Computed values

At the r2SCAN level, Sr$_6$ZnAl (space group Pmmm, #47) shows an electronic DOS in a window of about ±0.4 eV centered on the Fermi energy of 0.910 states/eV per atom. At the r2SCAN level, Mg$_3$CdHf$_4$Co$_6$ (space group Pm, #6) shows a density ρ of 9.289 g/cm³, an average distance from each atom to its closest neighbor of 2.598 Å, a unit-cell edge length a of 7.329 Å, a b-axis lattice constant of 4.336 Å, a c lattice constant of 7.502 Å and a β angle of the conventional unit cell of 110.0 °.